Computed values

Task: estimate the HISS+SOC result for a (001) slab of lithium cadmium borate (LiCdBO3) [P-1] (thickness t = 11.0 Å).
Answer: ionisation energy 7.5 eV

Q: What does r2SCAN meta-GGA give for a (100) slab of BaCaCdAs2 [Cmc21] (thickness t = 6.6 Å)?
A: The ionisation energy is 3.8 eV.

Task: estimate the HISS result for the (001) surface of LiPoO2Br [P21/m] (7.2 Å film).
Answer: ionisation energy 6.9 eV

Q: What does r²SCAN+D4 give for the (110) surface of Mg2SeTe [I-42d] (8.8 Å film)?
A: The ionisation energy is 6.2 eV.

Q: What does DFT (PBEsol) give for a (100) slab of Ba2YO3F [P4/nmm] (thickness t = 6.5 Å)?
A: The ionisation energy is 3.5 eV.

Q: What does HSE06 hybrid DFT give for a (010) slab of gallium orthotantalate (GaTaO4) [Pbcn] (thickness t = 17.4 Å)?
A: The ionisation energy is 8.0 eV.

Q: What does r2SCAN meta-GGA give for the (11-20) surface of BaGaSnH [P3m1] (6.8 Å film)?
A: The ionisation energy is 3.8 eV.

Task: estimate the DFT (PBEsol) result for a (100) thin film of SrB2C2 (approximately 8 Å in thickness, {110}-oriented with respect to the parent tetragonal axes).
Answer: ionisation energy 4.3 eV

Task: estimate the HISS result for a (100) slab of ZnInNO [Pca21] (thickness t = 5.9 Å).
Answer: ionisation energy 6.1 eV

Q: What does PBEsol+D3(BJ) give for a (001) slab of calcium nitride fluoride (Ca2NF) [Fd-3m] (thickness t = 12.3 Å)?
A: The ionisation energy is 2.3 eV.

Q: What does r2SCAN meta-GGA give for a (11-20) slab of Rb2LiAlF6 [P-3m1] (thickness t = 11.7 Å)?
A: The ionisation energy is 7.6 eV.

Q: What does HSE06 hybrid DFT give for a (11-20) slab of BaRh2Zn [R3m] (thickness t = 4.4 Å)?
A: The ionisation energy is 3.8 eV.